Calculated properties

* CuAl2O4 (Fddd), Ni substituting for Cu, 1 in 4: r2SCAN (remark: doubtful: the cells may differ in a second way, such as a distortion that only some of them made, so their differences needn't come from the stated change) density of states within about 0.4 eV of the Fermi energy 0.303 states/eV per atom
* orthorhombic palladium fluoride (PdF4) (Fdd2), (100) slab, film 13.8 angstroms in thickness: r2SCAN-L electron affinity 8.58 eV